Calculated properties

DFT-PBE run on Sc₉AlIn₂N₁₂ [No. 12] (remark: doubtful: it includes the strain energy of another functional's geometry) finished: energy of mixing from Sc3InN4 and Sc3AlN4 in the R-3m structure = 12.30 meV/atom